First-principles data

Formula  Symmetry  Case  Method  Workfunction [eV]
(110) SnCuRhMg surface  F4̄3m, cubic  11.1 Å thick film  DFT-PBEsol  4.24